First-principles data

When cubic InSb(110) with a hexagonal HfB2(10-11) overlayer is calculated with r2SCAN+rVV10, the shortest nearest-neighbor distance across the interface is 2.27 Å and the interfacial dipole shift is 0.251 eV.
We ran r2SCAN+rVV10 on P63/mmc Ta3AlC2(0001) on R-3m KLaTe2(0001) (remark: this method failed a lab check: work of separation) and found that its ideal work of separation (W_sep) is 0.326 J m-2.
When tetragonal La2O2Te (I4/mmm) is calculated with r²SCAN, the energy liberated by reaction with solid Al is 0.04 eV per Al atom and the relative mass increase Δm/m0 for the first Al uptake step is 32.9 %.
We ran r2SCAN+rVV10 on P6/mmm TaB2(0001) on Fm-3m K2SiF6(111) and found that its shortest nearest-neighbor distance across the interface is 3.22 Å and its interfacial dipole shift is 0.389 eV.
When Fm-3m Pt(100) on Amm2 BaTiO3(100) is calculated with r2SCAN+rVV10 with HSE06 band edges (remark: this method failed a lab check: a barrier's change between two metals on one substrate), the barrier height ΦBn is 0.550 eV and the barrier height ΦBp is 2.97 eV.
When Pm-3m LaAlO3(100) on I-4 Cu2ZnSnS4(001) is calculated with r2SCAN+rVV10 with HSE06 band edges, the valence band offset ΔEv (positive if lower in Cu2ZnSnS4) is -2.19 eV and the conduction band offset ΔEc (positive if lower in Cu2ZnSnS4) is 1.35 eV.
We ran HSE06 + spin-orbit coupling on InAs0.4375P0.5625/In0.75Al0.25As0.5P0.5 on In0.75Al0.25As(001) and found that its conduction band offset ΔEc (positive if lower in InAs0.4375P0.5625) is 0.295 eV, its valence band offset ΔEv (positive if lower in In0.75Al0.25As0.5P0.5) is 0.0505 eV, its calculated Eg(InAs0.4375P0.5625) is 0.864 eV and its calculated Eg(In0.75Al0.25As0.5P0.5) is 1.21 eV.
When orthorhombic Ti9Se2(010) with a fcc Ni(100) overlayer is calculated with r2SCAN+rVV10, the ideal work of separation (W_sep) is 3.87 J m-2, the shortest nearest-neighbor distance across the interface is 2.34 Å and the Φ(Ni) − Φ(Ti9Se2) is 1.06 eV.